Computed values

DFT (r2SCAN) gives H4LiNaPt (space group I-4m2, tetragonal) a formation energy of -0.44 eV per atom.
DFT (LDA) gives the (100) facet of Al2CoCu (space group Pmn2_1, orthorhombic) (4.1 Å film) a work function of 4.60 eV.
DFT-PBEsol predicts that the (001) facet of O4WZn (space group P2/c, monoclinic) (9.9 Å film) has an ionization potential of 7.81 eV.
SevenNet-0 (machine-learned potential) predicts that Al2RhRu (space group P4/mmm, tetragonal) has a bulk modulus of 202 GPa.
revPBE gives the (100) facet of Cu3Sn (space group Pmmn, orthorhombic) (6.5 Å film) (remark: doubtful: it includes the strain energy of another functional's geometry) a surface energy of 0.71 J/m².
DFT-PBEsol gives Ga2O8Sc2Si (space group C2/m, monoclinic) a formation energy of -2.64 eV per atom.
DFT-PBEsol predicts that a tellurium atom occupying an iodine lattice site in IK (space group Immm, orthorhombic) (under -2.25% of biaxial strain in the (110) plane, 1 in 16) has a net spin moment of the cell of 1 μB.
DFT (r2SCAN) gives a neutral scandium-site vacancy in ordered Sc0.5Al0.5N (space group P3m1, trigonal) (36-atom cell, from the pure elements) (remark: doubtful: it includes the strain energy of another functional's geometry) a formation energy of 10.07 eV.
DFT-PBE gives Ga8N3P5 (space group I4/mmm, tetragonal) a volume of 14.6 Å³ per atom.
DFT-PBEsol predicts that a neutral gallium-on-indium antisite defect (site 1 of 2) in AlAs6Ga3In2 (space group Cm, monoclinic) (36-atom cell) has a computed gap between filled and empty levels of 0.170 eV.
SevenNet-l3i5 (machine-learned potential) predicts that a neutral germanium-on-silicon antisite defect (site 3 of 9) in ordered Ge0.1Si0.9 (space group R3m, rhombohedral) (30-atom cell, Ge-rich) has a formation energy of 0.02 eV.
DFT-PBEsol predicts that the (010) facet of Ba3Cd2Sb4 (space group C2/m, monoclinic) (9.9 Å film) (remark: doubtful) has a work function of 3.39 eV.